Computed values

The neutral point defect V_Se (next to 5 Ca and 1 Sc) in tetragonal CaScSe2 in P4/nmm (32-atom host supercell, chemical potentials taken from the elemental phases) was studied in PBEsol, where its defect formation enthalpy ΔHf equals 4.13 eV. The neutral point defect H_i in monoclinic Ta5TiC5Si in Cm (36-atom host supercell, chemical potentials taken from the elemental phases) was studied in r2SCAN, where its defect formation enthalpy ΔHf equals 0.42 eV. Within HSE06, the neutral point defect V_Ti (site 3 of 5) in orthorhombic Ti12InSn3 in Pmmm (32-atom host supercell, chemical potentials taken from the elemental phases) (remark: doubtful: it includes the strain energy of another functional's geometry) is found to have a defect formation enthalpy ΔHf of 1.61 eV. The neutral point defect V_Cu (5-fold site) in tetragonal La2PdCu3Ge4 in P-4m2 (30-atom host supercell, chemical potentials taken from the elemental phases) was studied in HSE06 (remark: doubtful: it includes the strain energy of another functional's geometry), where its defect formation enthalpy ΔHf equals 0.98 eV. Within r²SCAN+rVV10, a neutral Ni-on-Mn antisite (14-fold site) in Mn4Co5Ni in P4/mmm (40-atom cell, from the pure elements) (remark: doubtful: it includes the strain energy of another functional's geometry) is found to have a defect formation enthalpy ΔHf of 0.57 eV. The neutral point defect V_Sb in tetragonal ordered GaAs0.6Sb0.4 in I-4m2 (30-atom host supercell, chemical potentials taken from the elemental phases) was studied in PET-MAD-S 1.6 (machine-learned potential), where its defect formation enthalpy ΔHf equals 2.94 eV. Within HSE06, the neutral point defect Zr_In in rhombohedral Zr2InC in R-3m (52-atom host supercell, chemical potentials taken from the elemental phases) (remark: doubtful: it includes the strain energy of another functional's geometry) is found to have a defect formation enthalpy ΔHf of 1.89 eV. The neutral point defect O_i in monoclinic ordered Mg0.875Zn0.125O in Cm (32-atom host supercell, chemical potentials taken from the elemental phases) was studied in HSE06, where its defect formation enthalpy ΔHf equals 1.58 eV. The neutral point defect Si_Ni (site 1 of 2) in orthorhombic CoNi3Si8 in Fmmm (24-atom host supercell, chemical potentials taken from the elemental phases) was studied in PET-OMat-S (machine-learned potential), where its defect formation enthalpy ΔHf equals 3.55 eV. Within HSE06, the neutral point defect V_Pt (next to 2 Si) in tetragonal Y2Pt5Si2 in P4/mmm (36-atom host supercell, chemical potentials taken from the elemental phases) (remark: doubtful: it includes the strain energy of another functional's geometry) is found to have a defect formation enthalpy ΔHf of 2.06 eV. Within HSE06, a neutral Nb vacancy (site 4 of 5) in Nb11Mo in C2/m (36-atom cell, Mo-rich) (remark: doubtful: it includes the strain energy of another functional's geometry) is found to have a defect formation enthalpy ΔHf of 3.38 eV. The neutral point defect V_As (site 3 of 3) in monoclinic In3Ga3N2As4 in Cm (36-atom host supercell, chemical potentials taken from the elemental phases) was studied in PET-MAD-S 1.6+D3(BJ) (machine-learned potential), where its defect formation enthalpy ΔHf equals 3.01 eV. Within r²SCAN+rVV10, the neutral point defect Mo_Te in rhombohedral ordered MoSe1.5Te0.5 in R3m (24-atom host supercell, chemical potentials taken from the elemental phases) is found to have a defect formation enthalpy ΔHf of 4.02 eV. A neutral Si vacancy in SrAuSi in P63/mmc (24-atom cell, from the pure elements) was studied in HSE06 (remark: doubtful: it includes the strain energy of another functional's geometry), where its defect formation enthalpy ΔHf equals 0.83 eV. A neutral H interstitial in Mo2S3Te in P2/m (24-atom cell, from the pure elements) was studied in SCAN+rVV10 (remark: doubtful: it includes the strain energy of another functional's geometry), where its defect formation enthalpy ΔHf equals 1.33 eV. Within PBEsol, the neutral point defect V_Cr in tetragonal Sc2MoCr in P4mm (32-atom host supercell, chemical potentials taken from the elemental phases) is found to have a defect formation enthalpy ΔHf of 1.63 eV. The neutral point defect Se_i in tetragonal Cd7S5Se2 in I-4m2 (28-atom host supercell, chemical potentials taken from the elemental phases) was studied in MACE-MPA-0 (machine-learned potential), where its defect formation enthalpy ΔHf equals 1.50 eV. The neutral point defect V_Cs (8-fold site) in triclinic Cs3CuF6 in P-1 (30-atom host supercell, chemical potentials taken from the elemental phases) was studied in SevenNet-0 (machine-learned potential) (remark: doubtful), where its defect formation enthalpy ΔHf equals 4.18 eV. The neutral point defect V_Hf (next to 4 C and 2 N) in tetragonal Hf5CN4 in I4/mmm (50-atom host supercell, chemical potentials taken from the elemental phases) was studied in BEEF-vdW (remark: doubtful: it includes the strain energy of another functional's geometry), where its defect formation enthalpy ΔHf equals 4.75 eV. Within SOGGA, the neutral point defect V_Al (site 1 of 3) in tetragonal Co4PtAl5 in P4/mmm (40-atom host supercell, chemical potentials taken from the elemental phases) (remark: doubtful: it includes the strain energy of another functional's geometry) is found to have a defect formation enthalpy ΔHf of 3.83 eV. Within r2SCAN, the neutral point defect V_O (site 1 of 3) in triclinic KCr3O8 in P-1 (36-atom host supercell, chemical potentials taken from the elemental phases) is found to have a defect formation enthalpy ΔHf of 4.08 eV. The neutral point defect V_La in monoclinic La2NiZnO6 in C2/m (40-atom host supercell, chemical potentials taken from the elemental phases) was studied in r2SCAN, where its defect formation enthalpy ΔHf equals 13.58 eV. The neutral point defect V_Sc in rock-salt scandium(III) nitride in Fm-3m (scandium-rich, 32 atoms/cell) was studied in LAK (remark: doubtful: it includes the strain energy of another functional's geometry), where its defect formation enthalpy ΔHf equals 9.78 eV. A neutral S-on-Se antisite (site 3 of 3) in Zn2SSe in Pm (24-atom cell, from the pure elements) was studied in r²SCAN+rVV10 (remark: doubtful: it includes the strain energy of another functional's geometry), where its defect formation enthalpy ΔHf equals -0.32 eV.